{"compound": "Li2MgSnSe4", "space_group": "Pc", "method": "SevenNet-0 (machine-learned potential)", "bulk modulus B0 [GPa]": 27}
{"compound": "IrGaAl4", "space_group": "I41/amd", "system": "(010) surface, 8.4 Å film", "method": "PET-OMAD-S (machine-learned potential)", "surface energy σ [J m-2]": 1.34}
{"compound": "TiTaB3", "space_group": "Cmcm", "system": "(001) surface, 7.7 Å film", "method": "MACE-MPA-0 (machine-learned potential)", "surface energy σ [J m-2]": 3.55}
{"compound": "LaNi2Zn5", "system": "(010)-oriented film, about 7 Å thick (on the ordered crystal's own axes)", "method": "PBEsol", "density of states within about 0.2 eV of the Fermi energy [states/eV per atom]": 0.535}
{"compound": "Zr4O", "space_group": "R-3", "system": "neutral point defect Zr_i, 30-atom cell", "method": "HISS", "density of states within about 0.4 eV of the Fermi energy [states/eV per atom]": 0.438}
{"compound": "Pd3AgCu2", "space_group": "P4/mmm", "system": "neutral H interstitial, 24-atom cell, from the pure elements", "method": "optB86b-vdW", "remark": "doubtful: it includes the strain energy of another functional's geometry", "formation energy [eV]": -0.06}
{"compound": "cadmium monoxide (CdO)", "space_group": "P63/mmc", "method": "HSE06", "calculated bandgap [eV]": 1.11, "measured": "CdO (phase not stated): band gap 0.84 eV (indirect)"}
{"compound": "AuCu4", "space_group": "I4/m", "method": "HSE06", "density of states within about 0.2 eV of the Fermi energy [states/eV per atom]": 0.226}
{"compound": "Ba5Zn4Ga", "space_group": "P4/mmm", "system": "(110) surface, 11.3 Å film", "method": "r2SCAN", "electron work function [eV]": 2.45}
{"compound": "Mg3Sc12Zr", "space_group": "P4/mmm", "method": "r2SCAN+SOC", "density of states within about 0.4 eV of the Fermi energy [states/eV per atom]": 1.460}
{"compound": "Cr2Pd2C", "space_group": "R-3m", "system": "(10-11) surface, 9.6 Å film", "method": "r2SCAN", "remark": "doubtful", "electron work function [eV]": 4.34}
{"compound": "Li6NCl3", "space_group": "P-3m1", "system": "(11-20) surface, 7.2 Å film", "method": "PBEsol", "ionization potential [eV]": 3.48}
{"compound": "Ti4NiGaN2", "space_group": "P-6m2", "system": "In substituting for Ga, 1 in 4", "method": "TASK", "density of states within about 0.4 eV of the Fermi energy [states/eV per atom]": 0.572}
{"compound": "TiNb2Ge", "space_group": "Cmcm", "method": "HSE06", "density of states within about 0.4 eV of the Fermi energy [states/eV per atom]": 0.531, "enthalpy of mixing ΔH_mix from the Cmcm end members Ti3Ge and Nb3Ge [meV per atom]": 59.45}
{"compound": "MnCo4Ni4", "space_group": "I4/mmm", "method": "r2SCAN", "bulk modulus B0 [GPa]": 199}
{"compound": "Nb2VNi", "space_group": "Ama2", "method": "SevenNet-0 (machine-learned potential)", "volume per atom [Å^3/atom]": 15.4}
{"compound": "PtPd8Zn2", "space_group": "C2/m", "system": "(100) surface, 20.1 Å film", "method": "mBEEF", "density of states within about 0.2 eV of the Fermi energy [states/eV per atom]": 1.073}
{"compound": "Mn3SnGe2", "space_group": "P6/mmm", "system": "point defect In_Ge, 1 in 12", "method": "r2SCAN", "energy of substitution [eV]": 0.57}
{"compound": "CrAuSe4", "space_group": "P2/m", "system": "point defect Ta_Cr, 1 in 4", "method": "r2SCAN", "energy of substitution [eV]": 0.46}
{"compound": "La4InTe3", "space_group": "I4/mmm", "method": "rMS-RPBEl", "calculated bandgap [eV]": 0.00}
{"compound": "TiNbMo14", "space_group": "Cmmm", "system": "neutral point defect Vac_Mo (site 6 of 6), 32-atom cell", "method": "r2SCAN-L", "density of states within about 0.4 eV of the Fermi energy [states/eV per atom]": 0.652}
{"compound": "AgCu9", "space_group": "P4/mmm", "method": "vdW-DF2", "remark": "doubtful: it includes the strain energy of another functional's geometry", "formation enthalpy [eV atom⁻¹]": 0.13}
{"compound": "GdZnSn2", "space_group": "P4/nmm", "method": "PBEsol", "shear sound speed (polycrystalline) [km s⁻¹]": 2.162, "Debye temperature from elastic wave velocities [K]": 252.7}
{"compound": "UPO4Cl", "space_group": "Cmcm", "system": "(001) surface, 3.5 Å film", "method": "HSE06", "highest spin moment of any atom [Bohr magnetons]": 1.726}
{"compound": "AuAg6Zn2", "system": "(110)-oriented film, about 11 Å thick (on the ordered crystal's own axes), with Cu for the outermost Ag", "method": "r2SCAN", "density of states within about 0.2 eV of the Fermi energy [states/eV per atom]": 0.255}
{"compound": "Ca3STe2", "space_group": "P63/mmc", "system": "(10-10) surface, 3.7 Å film", "method": "PBEsol+D3(BJ)", "surface energy σ [J m-2]": 1.05}
{"compound": "Mg3Ru", "space_group": "I4/mmm", "system": "(100) surface, 10.2 Å film", "method": "HISS", "calculated bandgap [eV]": 0.00}
{"compound": "Ti3Cu2", "space_group": "I4/mmm", "method": "PBEsol", "density of states within about 0.2 eV of the Fermi energy [states/eV per atom]": 1.077}
{"compound": "Au4Ga3Sb3", "space_group": "P3m1", "system": "point defect In_Au (site 3 of 4), 1 in 12", "method": "MACE-MPA-0 (machine-learned potential)", "energy of substitution [eV]": 0.61}
{"compound": "KCaClBr2", "space_group": "Cmcm", "system": "(110) surface, 12.1 Å film", "method": "r2SCAN", "electron affinity (EA) [eV]": 1.95}
{"compound": "KBiSeTe", "space_group": "R3m", "system": "(11-20) surface, 10.9 Å film", "method": "GAM", "ionization potential [eV]": 4.30}
{"compound": "Ba5Bi2O2", "space_group": "P4/mmm", "system": "point defect Sn_Bi (12-fold site), 1 in 8", "method": "r2SCAN", "cell parameter a [angstrom]": 5.387, "unit-cell parameter c [angstrom]": 10.70, "⟨dNN⟩ (dopant site, 12-fold coordination) [angstrom]": 3.948, "per-atom volume change ΔV/V0 [%]": 0.015}